ordered Hf0.5Zr0.5O2 [Pc, no. 7], defect pair of gallium incorporated on the hafnium sublattice and tantalum incorporated on the hafnium sublattice, polar orthorhombic phase, Hf and Zr in alternate (001) planes, charge +1, spin 1/2, about C1 symmetry, nucleus: Zr with 7 O at 2.01 to 2.35 Å, 2.35 Å from the atom with the most spin by HSE06 (remark: a lower, rearranged state exists; the isotropic part is numerically unsure by about 3 MHz; the isotropic part lacks core polarization) -> isotropic component of the ⁹¹Zr hyperfine tensor 5.17 MHz
O in-diffusion at Sc-terminated ScSi(010), axes c < a < b, 1.7 O atoms/nm², from its most stable site up to 2.15 Å deep to that 2.15 to 4.3 Å deep by r2SCAN+rVV10 + harmonic transition-state theory on rescaled rev-vdW-DF2 geometries and vibrations (remark: not checked against measurements; run without spin, though it may be magnetic) -> log10 k (k in s⁻¹) at 200 °C 9.5, log10 k (k in s⁻¹) at 300 °C 10.2, log10 k (k in s⁻¹) at 400 °C 10.6
amorphous SiO2 with 4.1 OH per nm², Hf atom (bonded to 4 O, and to O of the surface) of intact adsorbed Hf(OEt)4, coverage 0.34 per nm² by PBEsol ΔSCF on r2SCAN+rVV10 geometries (remark: its lab check passed, but had no case like this; one small patch, and a learned potential made the glass; the surface is metastable, as it has a lower form; its calibration, in a metal, may not carry over; at best metastable, as a reacted form is lower; less sure for a transition metal in a compound) -> Hf 4f7/2 binding energy (referenced to the vacuum level of the adsorbate-free surface, calibrated to one measured line) 21.37 eV
oxygen interstitial close to the amorphous Al2O3/amorphous SiO2 interface, 4.7 Å into the amorphous Al2O3 from interface 1, bonded to 2 Al + 1 O at charge +1, bonded to 3 Al at charge -2 by HSE06 (remark: one site in one model; includes a wider rearrangement of the stack; not converged with the cell's size; its depth differs with its charge; this method missed its lab check) -> U_eff = E(q+1) + E(q−1) − 2E(q) at q = 0 2.31 eV
amorphous gallium zinc oxide with an atomic Ga:Zn ratio of 1:1, Ga atom (bonded to 4 O at 1.85 to 1.93 Å), defect-free, quenched sample 4 by r2SCAN (remark: such values missed their lab check; a learned potential made the glass; the sign means little, as η is near 1) -> nuclear quadrupole coupling constant C_Q of ⁷¹Ga 17.9 MHz, EFG asymmetry parameter η 0.92
V_O near the GeO2/Ge(001) interface, 2.1 Å into the amorphous GeO2 from interface 1, total charge +1, reaction: Ge-H-Ge → Ge-Ge + H on a nearby anion by r2SCAN (remark: one path at one site in one model; not checked against measurements) -> ETS − EIS 1.32 eV
amorphous In-Ga oxide (In:Ga = 3:1), O atom (bonded to 3 In and 1 Ga at 1.87 to 2.33 Å), defect-free, quenched sample 5 by r2SCAN (remark: such values missed their lab check; a learned potential made the glass) -> NQCC C_Q for ¹⁷O -2.55 MHz, EFG asymmetry parameter η 0.68
Li+Ta co-substituted rocksalt GaN (cation-site fractions: 4.17% Li, 4.17% Ta), stress-free, one quasi-random Ga44Li2Ta2N48 cell by PBEsol (remark: the same calculation in r2SCAN+rVV10 missed its lab check) -> relative energy with respect to the wurtzite phase 704.7 meV per formula unit
hydroxylated wurtzite ZnO(0001), with 5.6 bridging OH per nm², surface O atom (bonded to Zn, and to Sn of the adsorbate; 0.5 Å above the adsorbate-free surface's top heavy atom) beside the adsorbed product of the step O-H* + SnBr4 → O-SnBr3* + HBr, coverage 0.92 per nm² by PBEsol ΔSCF on r2SCAN+rVV10 geometries (remark: its lab check passed, but had no case like this; the slab has an unscreened polarization field; the slab's own field lowers the top's lines by roughly 0.2 eV against the substrate's; the product may have lower forms) -> O 1s binding energy (referenced to the vacuum level of the adsorbate-free surface, calibrated to one measured line) 532.76 eV, O 1s chemical shift referenced to the substrate's own O 1s line -0.76 eV
amorphous In-Ga-Zn oxide (In:Ga:Zn = 3:1:1), Zn atom (bonded to 5 O; to 4 O without the defect; 2.56 Å from the defect) at interstitial H (charge -1; as a hydroxyl; nearest metals Zn at 2.6 Å, In at 2.9 Å, In at 2.9 Å, Ga at 3.0 Å and In at 3.1 Å) by HSE06 on r2SCAN geometries (remark: such values missed their lab check; a learned potential made the glass; it may ionize in a larger cell; metals trap two of the electrons, and in HSE06 such forms are almost never as stable as charge +1) -> ⁶⁷Zn NQCC (C_Q) -10.5 MHz
one HF molecule on free-standing graphene with a divacancy whose 4 rim atoms are replaced by N by rev-vdW-DF2 on r2SCAN+rVV10 geometries (remark: r2SCAN+rVV10 missed its lab check on the few such cases measured) -> Ead at the equilibrium physisorption distance (negative means bound) -0.660 eV
individual Hf atom on the (100) surface of Ta by RPBE (remark: the same calculation in r2SCAN+rVV10 missed its lab check on barriers) -> adatom migration barrier for hopping in the most favorable direction 0.578 eV